Computed values

| formula | space group | case | functional | remark | result |
|---|---|---|---|---|---|
| cubic titanium carbide (TiC) | Fm-3m, #225 | I interstitial, most stable configuration, I on the site of a displaced C atom, 6 Ti and 13 C neighboring I, host C left off lattice positions, I from HI with H2 evolution | RPBE on rescaled r2SCAN geometries | not checked against measurements; the small cell strains the interstitial, raising its energy | solution energy (without zero-point energy) 9.45 eV; solution energy (with zero-point energy from r2SCAN) 9.49 eV |
| tetragonal copper dialuminide (CuAl2) | I4/mcm, #140 | Sc dopant on a Cu site | optB86b-vdW on r2SCAN geometries | not checked against measurements | solution energy (against bulk Sc and bulk Cu) 1.30 eV |
| cubic platinum dialuminide (PtAl2) | Fm-3m, #225 | Be dopant on a Pt site, chemical potentials bounded by the elemental phases or spontaneous vacancy formation, competing compounds not considered | optB86b-vdW on r2SCAN geometries | not checked against measurements | solution energy (Pt-rich, Be from bulk Be) 2.66 eV; solution energy (Al-rich, Be from bulk Be) 0.01 eV |
| additional bismuth atom in the amorphous La2O3 matrix | - | net charge +5, Fermi energy at midgap, cell average over ground-state sites | HSE06 on r2SCAN geometries | not checked against measurements; a learned potential made the glass; the glass settled further in some cells; charge or spin leaves the guest in some cells; this method may prefer other sites | solution energy (against a free Bi atom) 0.75 eV |
| an extra Be atom in amorphous NbN | - | relaxed from the largest voids, mean over sites | r2SCAN | not checked against measurements; a learned potential made the glass; the glass settled further at some sites | solution energy (against bulk Be) -0.26 eV |
| additional tungsten atom in the amorphous Al3O3N matrix | - | net charge +4, Fermi energy at midgap, cell average over ground-state sites | r2SCAN+rVV10 on r2SCAN geometries | not checked against measurements; a learned potential made the glass | solution energy (against bulk W) 4.55 eV; solution energy (against a free W atom) -3.81 eV |
| additional molybdenum atom in the amorphous Al2SiO5 matrix | - | net charge 0, mean of per-cell minimum-energy sites | PBEsol on r2SCAN geometries | not checked against measurements; a learned potential made the glass; this method may prefer other sites | solution energy (against bulk Mo) 4.26 eV; solution energy (against a free Mo atom) -2.85 eV |
| trigonal diniobium nitride (Nb2N) | P-31m, #162 | W interstitial | optB86b-vdW on r2SCAN geometries | not checked against measurements | solution energy (against bulk W) 6.46 eV |
| hexagonal molybdenum phosphide (MoP) | P-6m2, #187 | Cd dopant on a P site, chemical potentials bounded by the elemental phases or spontaneous vacancy formation, competing compounds not considered | RPBE on r2SCAN geometries | not checked against measurements | solution energy (Mo-rich, Cd from bulk Cd) 2.62 eV; solution energy (P-rich, Cd from bulk Cd) 3.87 eV |
| non-crystalline As2Se3 | - | one CO2 molecule, at the minimum-energy site of one simulation cell, centre 3.07 Å from the closest atom of the guest-free glass, closest contact O···Se = 3.29 Å | r2SCAN on r2SCAN+rVV10 geometries | not checked against measurements; a learned potential made the glass | solution energy (from the free gas, negative if bound) -0.10 eV |
| an extra Be atom in amorphous Zr41Si11N48 | - | relaxed from the largest voids, mean over sites | PBEsol on r2SCAN geometries | not checked against measurements; a learned potential made the glass; the glass settled further at some sites | solution energy (against bulk Be) -0.48 eV |
| Ta4N3 | I4/mmm | interstitial Ti, vacancy-ordered rock-salt structure | PBEsol on r2SCAN geometries | not checked against measurements | solution energy (against bulk Ti) 6.62 eV |